Simulation summary

We ran PBEsol on rescaled r2SCAN geometries on cleavage through a sheet of Nb on Rh sites in the (111) plane of Rh (Fm-3m) (4.0 Nb per nm² or 1 per 4 primitive cells of the plane, neutral cell, cut between atomic planes 2.19 Å apart) (remark: not checked against measurements; may be of another magnetic state) and found that its change in the rigid work of separation per Nb atom (from the pure crystal's) is 0.38 eV, its peak traction (in rigid separation, estimated at r2SCAN's peak opening) is 37.9 GPa and its relative change in the peak traction (from the pure crystal's, estimated at r2SCAN's peak opening) is 0.2 %.
When wurtzite GaN with Sr on 4.17% of the cation sites and Ge on 4.17% of the cation sites (stress-free, one quasi-random Ga44Sr2Ge2N48 cell) is calculated with HSE06 (remark: this method missed its lab check), the theoretical band gap (counting any defect levels) is 2.83 eV.
When the band of the bend of NH bonded to Hf and two Si (the lower in wavenumber of 2 such; one mode per cell) at the reacting site after the step N-H* + Hf(NMe2)4 → N-Hf(NMe2)3* + HNMe2 on amorphous Si3N4 surface terminated with 4.3 NH2 and 4.3 NH groups per nm² (cell covering 1.2 square nanometres) is calculated with rev-vdW-DF2 (remark: such values missed their lab check in r2SCAN+rVV10; one small patch, and a learned potential made the glass; the product may have lower forms), the harmonic wavenumber is 946 cm-1.
We ran rev-vdW-DF2 on Al(CH3) adsorption on RhAl(110) terminated by both Al and Rh, bearing 6.9 preadsorbed Al(CH3) per nm² (1.01 nm² of surface per periodic cell) (remark: this method missed its lab check on clean surfaces) and found that its formation energy (against Al(s), CH4(g) and H2(g)) is 0.03 eV and its change in adsorption energy from the clean surface (positive if weaker) is 0.99 eV.
When HCOOH(ads) → COOH(ads) + H(ads) on acetylacetonate-covered Ru(0001) (2.5 ligands/nm²) (1.59 nm² cell, acac: acetylacetonate) is calculated with RPBE//rev-vdW-DF2 (remark: the saddle is mainly another motion than the bond's breaking; the top lies below the separated reactants or products), the reverse activation barrier from the separately adsorbed products is 1.48 eV.
When the second transition structure along the aqueous reaction pathway for water-induced Ga–As scission in GaAs modeled as a Ga(OH)2(H2O)-AsH2 cluster (no further explicit waters, etchant at 1 mol/L, hydrolysis; at this point: Ga-As breaks) is calculated with B3LYP-D4/C-PCM, the Ga-As distance (bond to the leaving group) is 2.920 Å and the magnitude of the imaginary frequency is 78 cm-1.
When the reaction Si3H8(g) → SiH(SiH3)2* + H* (dissociative adsorption; SiH(SiH3)2 goes to the Ge rest atom and H to the Ge adatom) at an adatom and the nearest rest atom (bare Ge and bare Ge) on adatom-reconstructed clean Ge(111)-2×2 (cell cross-section 1.66 nm² parallel to the surface) is calculated with r2SCAN+rVV10 (remark: this method missed its lab check on barriers), the activation barrier (from the adsorbed state) is 0.74 eV, the transition-state energy (relative to the separated reactants) is 0.28 eV, the reverse barrier is 0.68 eV and the overall barrier (largest rise from any state to a later one) is 0.74 eV.
When H in an interstitial position in CoSi2 (No. 225) (additional low-energy H_i geometry, neighbours Si ×2 and Co ×2, nearest pristine-lattice Si site at 1.33 Å) is calculated with r2SCAN (remark: rough, from a coarse k-mesh), the relaxation volume is 3.5 Å³.